Simulation summary

[HSEsol] PtAuAg2 in No. 160: DOS within ~0.2 eV of EF = 0.262 states/eV per atom, average vF = 11.83 10⁵ m/s
[OFR2] LaScNi2Sn2 in No. 164, at 1 GPa: DOS within ~0.2 eV of EF = 0.445 states/eV per atom
[BEEF-vdW] Zn2ScPd2 in No. 12: DOS within ~0.2 eV of EF = 0.462 states/eV per atom
[MS-PBEl] HfV2Ga4 in No. 139: DOS within ~0.2 eV of EF = 0.356 states/eV per atom
[r²SCAN+D3(BJ)] ZrTaSnS6 in No. 156: DOS within ~0.2 eV of EF = 0.277 states/eV per atom
[HISS] scandium digermanide in No. 63: DOS within ~0.2 eV of EF = 0.317 states/eV per atom
[DFT (LDA)] Ag2HgPbTe4 in No. 121: DOS within ~0.2 eV of EF = 0.293 states/eV per atom
[GFN1-xTB (tight binding)] B2NAs in No. 160: DOS within ~0.2 eV of EF = 0.029 states/eV per atom
[rMS-RPBEl] CaMgIn in No. 139: DOS within ~0.2 eV of EF = 0.657 states/eV per atom
[r²SCAN+SOC] BaCaCd2Ag2 in P-3m1: DOS within ~0.2 eV of EF = 0.611 states/eV per atom
[AM05] Zr2Co2Ag in No. 71: DOS within ~0.2 eV of EF = 0.904 states/eV per atom, spin polarisation near the Fermi level = -4.01 %, maximum local spin moment = 0.303 μ_B
[DFT-HSE06] Hf2In2N in No. 166, on the lattice of Ti2In2N: DOS within ~0.2 eV of EF = 0.289 states/eV per atom
[SCAN] CdIr2Sn2 in No. 164, +1% biaxial strain in the (0001) plane: DOS within ~0.2 eV of EF = 0.377 states/eV per atom, E_strain = 2.299 meV/atom, mean in-plane stress (negative in compression) = 2.088 GPa
[vdW-DF-cx] VZrCN in No. 166, on the lattice of VTiCN: DOS within ~0.2 eV of EF = 0.384 states/eV per atom
[DFT-r2SCAN] NbRu2Zn in No. 225, at 10 GPa: DOS within ~0.2 eV of EF = 0.782 states/eV per atom, average vF = 3.811 10⁵ m/s
[r²SCAN+SOC] Sr2CuS3 in Immm, on the lattice of Ba2CuS3: DOS within ~0.2 eV of EF = 0.124 states/eV per atom